## Co₃ZrSi₂ (C2/m)
DFT (r2SCAN) results
cell volume per atom: 12.8 Å³/atom

## Cu2HgGeTe2Se2 (C2)
Boltzmann equation in r²SCAN+rVV10 results
remark: without scattering by electrons
max/min LTC anisotropy at room temperature (DFT-r2SCAN + BTE): 1.28
smallest principal value of the lattice thermal conductivity tensor at room temperature from the Boltzmann transport equation with r²SCAN: 1.48 W/mK
mean phonon thermal conductivity κph at room temperature calculated using r2SCAN with van der Waals corrections: 1.73 W/mK

## PdSi₆₄ (P4̄3m)
Boltzmann equation in r²SCAN results
max/min LTC anisotropy at room temperature (DFT-r2SCAN + BTE): 1.00
smallest principal value of the lattice thermal conductivity tensor at room temperature from the Boltzmann transport equation with r²SCAN: 7.67 W/mK
r2SCAN BTE mode-averaged phonon linewidth normalized by frequency at room temperature: 1.84 %
r2SCAN direction-averaged lattice thermal conductivity κL at room temperature: 7.7 W/mK

## Zn₂Pd₆Y₃ (Im3̄m)
DFT (r2SCAN) results
bulk modulus B: 104 GPa